ωB97X-D3(BJ) run on gas-phase silylation Ru(EtCp)2 + SiH4 → Ru(EtCp)(SiH3) + EtCpH, EtCpH: 1-ethylcyclopentadiene finished: r_Ru–Si (new bond in product 1) = 2.24 Å, Ru-Si Mayer BO (bond formed, product 1) = 1.09, Hirshfeld charge of Ru in the first product = 0.20 e, H–C internuclear separation for the new bond in the second-listed product = 1.11 Å, Mayer bond order of the second product's new hydrogen–carbon bond = 0.92